{"compound": "hexagonal BN", "system": "B(N)-Al(B) complex, at the measured lattice, charge +1, spin 1/2, about Cs symmetry, nucleus: Al with 3 N at 1.77 to 1.99 Å, part of the defect, 2.19 Å from the atom with the most spin", "method": "DD-PBE0 on HSE06 geometries", "atomic spin population (Voronoi partitioning) [electrons]": 0.129}